Q: What does vdW-DF give for Ge<sub>3</sub>SiC<sub>6</sub> (space group R3m)?
A: The electronic DOS in a window of about ±0.2 eV centered on the Fermi energy is 0.134 states/eV per atom.

Q: What does r2SCAN+rVV10 give for FeMnCo2Ni8 (space group P-31m)?
A: The formation energy per atom is -0.04 eV atom⁻¹.

Q: What does TASK give for CrNi<sub>3</sub> (space group Pmmm) (+0.5% biaxial strain parallel to (001))?
A: The net magnetic moment μ is 0.91 μB/atom.

Task: estimate the DFT (PBEsol) result for Ga<sub>2</sub>NSb (space group P3m1).
Answer: lowest optical phonon frequency at Γ (imaginary shown as negative) 46.87 cm-1